- Sc$_{4}$CBiSb (No. 63): r2SCAN meta-GGA bulk modulus K 78 GPa
- Sr-Pt-Ga compound SrPtGa (No. 198): r2SCAN meta-GGA bulk modulus K 64 GPa
- LiPr$_{2}$(CN$_{2}$)$_{2}$F$_{3}$ (No. 15): r2SCAN meta-GGA bulk modulus K 103 GPa
- CoIrP (cobalt iridium phosphide) (No. 216): r2SCAN meta-GGA bulk modulus K 270 GPa